r2SCAN meta-GGA run on amorphous InGaZnO₄ (a-InGaZnO₄), Zn atom (bonded to 4 O; 3.35 Å from the defect) at interstitial H (charge +1; as a hydroxyl; nearest metals In at 2.5 Å, Zn at 2.5 Å, Zn at 2.5 Å, Ga at 2.8 Å and Zn at 3.1 Å) (remark: not checked against measurements; a learned potential made the glass; without the cell's charged background, about 0.2 eV higher per unit of positive charge; with the core hole its sign may differ) finished: initial-state zinc 1s core-electron binding energy minus its mean value in the film without defects = 0.01 eV, ΔE_B(Zn 1s, initial state) with respect to the same site in the defect-free cell = 0.07 eV
r2SCAN meta-GGA run on beta-Ga2O3 (C2/m), Al on Ga's site next to In on Ga's site, charge 0, on the Ga site with 6 O at 1.94 to 2.07 Å (remark: such values missed their lab check) finished: initial-state O 1s BE shift vs. pristine bulk (one atom, 1.3 Å from defect center) = -0.27 eV, initial-state O 1s BE shift vs. pristine bulk (one atom, 1.4 Å from defect center) = -0.12 eV, initial-state O 1s BE shift vs. pristine bulk (one atom, 2.4 Å from defect center) = -0.11 eV, initial-state O 1s BE shift vs. pristine bulk (one atom, 2.5 Å from defect center) = -0.14 eV, initial-state O 1s BE shift vs. pristine bulk (one atom at 2.6 Å from the defect center, lower-valued of 2 distinct environments there) = -0.14 eV, initial-state O 1s core-level shift (CLS, binding-energy scale) from pristine bulk for one atom in the shell 2.6 Å from the defect center, higher in value of the shell's 2 site classes = -0.03 eV
r2SCAN meta-GGA run on amorphous In-Ga-Zn oxide (In:Ga:Zn = 1:2:1), In atom (bonded to 6 O; 3.55 Å from the defect) at interstitial H (charge -1; as a hydroxyl; nearest metals Zn at 2.5 Å, Zn at 2.5 Å, Ga at 2.6 Å, Ga at 2.6 Å and Ga at 2.9 Å) (remark: such values missed their lab check, which had only other elements; a learned potential made the glass; metals trap two of the electrons, and in HSE06 such forms are almost never as stable as charge +1; includes a lasting rearrangement of the glass) finished: ¹¹⁵In NMR quadrupolar coupling parameter C_Q = -126 MHz, EFG asymmetry parameter η = 0.83
r2SCAN meta-GGA run on indium gallium oxide (amorphous, 3 In per 1 Ga), O atom (bonded to 2 In and 1 Ga; 3.87 Å from the defect) at an O vacancy (charge 0; the missing O was bonded to 2 In and 2 Ga; nearest metals Ga at 1.7 Å, In at 2.3 Å, Ga at 2.4 Å, In at 2.5 Å and Ga at 3.5 Å) (remark: not checked against measurements; a learned potential made the glass; the structure isn't a minimum in HSE06; it may ionize in a larger cell; with the core hole its sign may differ) finished: initial-state oxygen 1s core-electron binding energy minus its mean value in the film without defects = 0.10 eV, ΔE_B(O 1s, initial state) with respect to the same site in the defect-free cell = 0.17 eV
r2SCAN meta-GGA run on amorphous Hf₄₁Si₁₁N₄₈ with one added Y atom, initially placed in the largest voids and relaxed, averaged over sites (remark: a learned potential made the glass) finished: Y Bader charge at the local minimum = 1.83 e, atomic volume of Y at its relaxed site from Bader analysis = 13.5 Å3, m_Y at the local minimum = 0 μ_B, equilibrium distance between Y and the closest atom = 2.25 Å
r2SCAN+rVV10 run on amorphous HfO₂ with 6.7 OH/nm², band of the antisymmetric Hf-O stretch of O bonded to two Hf (one mode per cell) at the reacting site after the step O-HfCl3* + H2O → O-HfCl2(OH)* + HCl (earlier: HfCl4 binds at O-H and loses Cl as HCl), 1.2 nm² per periodic cell (remark: not checked against measurements; one small patch, and a learned potential made the glass; the product may have lower forms) finished: IR band intensity per simulation cell (electric field along the surface normal) = 97 km/mol
transition-state theory on r2SCAN+rVV10 run on a single Hf adatom on Au(111) (remark: this method missed its lab check on barriers; the adatom is metastable, as it's lower once it enters or rearranges the surface) finished: hopping rate per path in the easiest direction at 25 °C = 1.1e+11 s⁻¹
LAK on r2SCAN geometries run on amorphous phase of In-Ga-Zn-O with 2:1:3 cation stoichiometry, O atom (bonded to 1 In, 1 Ga and 2 Zn; 3.12 Å from the defect) at interstitial H (charge -1; as a hydroxyl; nearest metals Zn at 2.4 Å, Ga at 2.4 Å, In at 2.6 Å, In at 2.8 Å and Zn at 3.0 Å) (remark: such values missed their lab check; a learned potential made the glass; metals trap two of the electrons, and in HSE06 such forms are almost never as stable as charge +1) finished: ¹⁷O NMR quadrupolar coupling parameter C_Q = 3.27 MHz
r2SCAN+rVV10 run on layered hexagonal Zn₀.₆₇Mg₀.₃₃O with Ce donors on 4.17% of the cation sublattice and compensating metal-site vacancies on 4.17% of it, flat layers imposed, zero pressure, one Zn₂₈Mg₁₆Ce₂O₄₈ SQS (remark: not checked against measurements) finished: unit-cell edge length a = 3.460 Å, c-axis lattice constant = 4.389 Å
r2SCAN meta-GGA run on amorphous In-Ga-Zn oxide (In:Ga:Zn = 1:1:4), Ga atom (neighbours O at 1.89, 1.90, 1.94, 1.98 and 2.08 Å; nearest metal Zn at 3.20 Å; 2.57 Å from the defect) at interstitial H (charge +1; as a hydroxyl; nearest metals Zn at 2.3 Å, Ga at 2.4 Å, Zn at 2.5 Å, Ga at 2.6 Å and Zn at 3.1 Å) (remark: not checked against measurements; a learned potential made the glass; includes a lasting rearrangement of the glass; without the cell's charged background, about 0.2 eV higher per unit of positive charge; with the core hole its sign may differ) finished: initial-state gallium 1s core-electron binding energy minus its mean value in the film without defects = 0.51 eV, ΔE_B(Ga 1s, initial state) with respect to the same site in the defect-free cell = 0.25 eV
HSE06 hybrid DFT run on Si_Hf + H near the interface of amorphous HfO₂ on amorphous InGaZnO₄, at a depth of 2.6 Å in amorphous HfO₂ from interface 1 (remark: one site in one model) finished: net spin moment, q = +3 = 0.00 μ_B
LC-ωPBE-D3(BJ)/SMD//B3LYP-D4 run on the aqueous cleavage of the Si-Si bond of Si(OH)3-SiH2SiH3 (a cluster model of silicon) by HF, 3 further explicit waters, etchant at 1 mol/L, associative path (remark: this method missed its lab check) finished: relative free energy of the product complex (PC) at 25 °C, with the sum of the isolated reactants set to zero = -92.9 kJ/mol
LAK with a full core hole on r2SCAN geometries run on indium gallium oxide (amorphous, 1 In per 5 Ga), O atom (of a hydroxyl; neighbours Ga at 2.19 Å (which has 6 O), In at 2.25 Å (5 O), In at 2.31 Å (6 O); H at 0.971 Å; 0.97 Å from the defect) at interstitial H (charge +1; as a hydroxyl; nearest metals Ga at 2.5 Å, In at 2.6 Å, Ga at 2.6 Å, In at 2.6 Å and Ga at 2.7 Å), 1 eV line broadening, absolute energy scale set by the measured peak of ZnO (remark: not checked against measurements; a learned potential made the glass) finished: O K-edge absorption cross section at the 1st of 3 peaks = 1.47 Mb, O K-edge absorption cross section at the 2nd of 3 peaks = 0.85 Mb, oxygen K-edge X-ray absorption cross section at peak 3 of 3 = 0.61 Mb
r2SCAN ΔSCF on r2SCAN+rVV10 geometries run on bare Pt(111), F atom (in F5Mo; bonded to Mo; one of 5 alike) of the adsorbed product of the step MoF6 → MoF5* + F*, coverage 0.94 per nm² (remark: not checked against measurements; the program warned about the relaxation's electronic state; the product may have lower forms) finished: F 1s BE shift, initial-state part (adsorbate-free surface WF added, reference: F bonded to Mo in gas-phase MoF₆) = -1.39 eV
r2SCAN+rVV10 run on TiN(111), with a full layer of NH in the places of the next N, reaction N-TiCl3* + NH2 → N-TiCl2(NH2)* + Cl (ligand's substitution by a radical; following N-H* + TiCl4 → N-TiCl3* + HCl; the grafted Ti is bonded to one N and two NH of the surface), 0.93 nm² cell finished: change in the reaction energy on including ZPE, for separated reactants going to separated products = 0.13 eV
HSE06 hybrid DFT run on zinc blende Si₀.₅Ge₀.₅ (F-43m), C-vacancy pair (C_Si–V_Ge), ordered compound, not a random alloy, M_tot(q = 0) = 0 μB, M_tot(q = -1) = 1 μB (remark: the same atoms are lower as another defect; the spin is unsure; may be a broken-symmetry spin state; other motions may carry the capture; such barriers missed their lab check, and real ones can be far lower) finished: Marcus activation energy for electron capture by the defect in charge state 0 = 0.14 eV